First-principles data

At the r2SCAN+rVV10 level, scheelite ScVO4 (-0.75% equibiaxial strain in (001)) shows an E_strain of 1.376 meV/atom and an average in-plane stress (tensile positive) of -2.864 GPa.
According to MACE-MPA-0 (machine-learned potential), LiZnPO4 (I-4, #82) (uniaxial [100] strain of -0.5%) has an E_strain of 0.059 meV/atom and a σ (uniaxial, tension positive) of -0.298 GPa.
At the CHGNet 0.3.0 (machine-learned potential) level, Ta2NiIrPt2Zn2 (C222, #21) (+1.6% equibiaxial strain in (001)) shows an E_strain of 4.270 meV/atom and an average in-plane stress (tensile positive) of 2.928 GPa.
At the r2SCAN+D3(BJ) level, AgAuAl2O4 (P-6m2, #187) (+3% uniaxial deformation along [0001], cell otherwise fixed) shows an E_strain of 14.23 meV/atom and a σ (uniaxial, tension positive) of 13.98 GPa.
According to DFT (PBEsol), Mg5ZnO6 (P-6m2) (+1% biaxial strain in the (11-20) plane) has an E_strain of 1.141 meV/atom and an average in-plane stress (tensile positive) of 1.816 GPa.
According to DFT (LDA), O1-NiO2 (P-3m1) (-1.6% uniaxial strain along [1-100]) (remark: doubtful: it relaxed to a cell whose proportions differ from the given one's by over 8%) has an E_strain of 2.611 meV/atom and a σ (uniaxial, tension positive) of -5.535 GPa.
At the DFT (LDA) level, cubic Na3Sb (Fm-3m, #225) (uniaxial [001] strain of +0.5%) shows an E_strain of 0.027 meV/atom and a σ (uniaxial, tension positive) of 0.046 GPa.
According to PET-OMat-S+D3(BJ) (machine-learned potential), SrLi2GeS2Se2 (C2) (+2% biaxial strain in the (001) plane, other dimensions held) has an E_strain of 5.398 meV/atom and an average in-plane stress (tensile positive) of 1.898 GPa.